First-principles data

Formula, System, Theory, Minimum Sn–Sn distance within the cluster [Å], Shortest distance to a surface S atom [Å], Total Bader charge of the cluster [e], net Hirshfeld spin moment of the cluster [Bohr magnetons], Cluster adhesion energy referenced to the unrelaxed gas-phase cluster in its supported shape (positive means bound) [eV]
5-atom Sn cluster on a free-standing MoS₂ monolayer with 1/16 of the top-layer S atoms removed, most favorable stacked or standing-up configuration, r2SCAN+rVV10, 2.84, 2.63, 1.10, 0.0, 4.88